Calculated properties

Q: What does r2SCAN meta-GGA give for [1-100] symmetric tilt grain boundary with (22-45) boundary plane in hcp Hf (remark: not checked against measurements; may depend on the cell's size; the boundary is a wide layer)?
A: The separation work is 3.47 J m-2.

Q: What does DFT (PBEsol) give for a junction of two fcc Ir(111) electrodes with 12.1 B atoms per nm² between them (bottom layer first, close-packed rows kept parallel, leads in twinned orientation) (remark: the same calculation in r2SCAN missed its lab check; an idealized interface)?
A: The smallest work of separation among the possible fracture planes is 4.89 J m-2.

Q: What does RPBE give for [1-100] symmetric tilt grain boundary with (11-23) boundary plane in hcp Ru (remark: not checked against measurements)?
A: The separation work is 4.28 J m-2.

Q: What does RPBE give for the asymmetric Σ3 [1-10] tilt boundary with (22-1) and (001) boundary planes in RuAl with the CsCl structure (remark: not checked against measurements)?
A: The separation work is 3.08 J m-2.

Task: estimate the r2SCAN meta-GGA result for the (22-43) twin boundary of WC-structured TaN (remark: not checked against measurements; the cut leaves faces that lie above the crystal's plain ones).
Answer: separation work 4.03 J m-2

Q: What does DFT (PBEsol) give for the Σ29 (520)[001] symmetric tilt grain boundary in fluorite CoSi2 (remark: not checked against measurements; may include another fault beside the boundary; a lower structure may exist)?
A: The separation work is 3.40 J m-2.

Q: What does r2SCAN meta-GGA give for the Σ17 (223) twin boundary in B20 CoSi (remark: not checked against measurements; r2SCAN probably overstates its magnetism; a lower structure may exist; may not be converged)?
A: The separation work is 3.46 J m-2.

Task: estimate the RPBE result for [1-210] symmetric tilt grain boundary with (10-14) boundary plane in hcp Zr (remark: not checked against measurements; the work of separation may be too high; may not be converged; may depend on the cell's size; the boundary is a wide layer).
Answer: separation work 2.64 J m-2

Task: estimate the r2SCAN meta-GGA result for the Σ75 (7-51)[11-2] symmetric tilt grain boundary in fcc Cu (remark: not checked against measurements).
Answer: separation work 3.10 J m-2

Q: What does HSE06 hybrid DFT give for the Σ75 (7-51)[11-2] symmetric tilt grain boundary in diamond-cubic C (remark: not checked against measurements)?
A: The separation work is 9.18 J m-2.

Q: What does r2SCAN meta-GGA give for the Σ97 (5 5 12)[1-10] symmetric tilt grain boundary in bcc Mo (remark: not checked against measurements)?
A: The separation work is 4.81 J m-2.

Task: estimate the RPBE result for the Σ37 (743)[-111] symmetric tilt grain boundary in bcc W (remark: not checked against measurements; may depend on the cell's size).
Answer: separation work 4.85 J m-2

Task: estimate the DFT (PBEsol) result for the Σ13 (431)[-111] symmetric tilt grain boundary in rock-salt MgO (remark: not checked against measurements).
Answer: separation work 1.75 J m-2

Task: estimate the RPBE result for the Σ31 (7-32)[11-2] symmetric tilt grain boundary in rock-salt TiN (remark: not checked against measurements).
Answer: separation work 1.87 J m-2

Task: estimate the RPBE result for the Σ53 (6-41)[11-2] symmetric tilt grain boundary in bcc Ta (remark: not checked against measurements; may depend on the cell's size).
Answer: separation work 3.50 J m-2

Q: What does r2SCAN meta-GGA give for the Σ57 (445)[1-10] symmetric tilt grain boundary in CsCl-type NiAl (remark: not checked against measurements; the cut leaves faces that lie above the crystal's plain ones)?
A: The separation work is 3.72 J m-2.

Q: What does DFT (PBEsol) give for the Σ51 (117)[1-10] symmetric tilt grain boundary in fluorite NiSi2 (remark: not checked against measurements; a lower structure may exist; may depend on the cell's size)?
A: The separation work is 2.67 J m-2.

Task: estimate the DFT (PBEsol) result for two CsCl-type IrAl(110) electrodes joined by 7.9 N atoms per nm² (listed in order from bottom to top, close-packed rows aligned in plane) (remark: the same calculation in r2SCAN missed its lab check; an idealized interface; the parted faces rebuild; a lower structure may exist).
Answer: smallest work of separation among the possible fracture planes 2.91 J m-2

Task: estimate the DFT (PBEsol) result for the (30-32) twin boundary of WC (WC structure) (remark: not checked against measurements).
Answer: separation work 4.84 J m-2

Q: What does r2SCAN meta-GGA give for the Σ3 (112)[1-10] symmetric tilt grain boundary in L12 Al3Sc (remark: not checked against measurements; the cut leaves faces that lie above the crystal's plain ones)?
A: The separation work is 2.40 J m-2.

Q: What does r2SCAN meta-GGA give for the bcc Mo(110) / 45.5 O atoms per nm² / hcp Ru(0001) junction (bottom-to-top order, 14:15 surface-cell match, maximum strain 1.4%, 11° twist between close-packed rows of successive crystals) (remark: this method missed its lab check; an idealized interface; the parted faces rebuild; a lower structure may exist)?
A: The smallest work of separation among the possible fracture planes is 0.95 J m-2.

Task: estimate the RPBE result for the Σ51(117) symmetric tilt grain boundary with a [1-10] rotation axis in fcc Au (remark: not checked against measurements).
Answer: separation work 0.98 J m-2

Task: estimate the DFT (PBEsol) result for the Σ17 (530)[001] symmetric tilt grain boundary in C11b WSi2 (remark: not checked against measurements).
Answer: separation work 3.72 J m-2

Q: What does RPBE give for the Σ65 (810)[001] symmetric tilt grain boundary in fcc Rh (remark: not checked against measurements)?
A: The separation work is 3.08 J m-2.